Calculated properties

Calculations on SrCa$_{2}$Ag$_{6}$ (#191) with r²SCAN yield an average volume per atom of 24.4 Å³/atom.

With r²SCAN, we obtain for LaPd$_{3}$Al$_{5}$ (#63) a 3p orbital population per Al atom (occupied states) of 2.2 and a centroid of the occupied Al 3p PDOS (E$_{F}$ = 0) of -3.44 eV.